At the transition-state theory on r2SCAN+rVV10 level, the reaction O-H* + O-La(C5H5)2* → (O)2La(C5H5)* + CpH (later ligand exchange; following O-H* + LaCp3 → O-La(C5H5)2* + CpH; the grafted La is bonded to one O and two OH of the surface) on a-SiO2 at a surface coverage of 4.1 OH/nm² (1.45 nm² cell) (remark: this method missed its lab check on barriers; a higher saddle may lie on the way; one patch of a glass that a learned potential made) shows a log10 of the rate constant of crossing the barrier in s⁻¹ (100 °C) of 4.1, a log10 of the rate constant of crossing the barrier in s⁻¹ (200 °C) of 6.0, a log10 of the rate constant of crossing the barrier in s⁻¹ (300 °C) of 7.2 and a log10 of the rate constant of crossing the barrier in s⁻¹ (400 °C) of 8.0.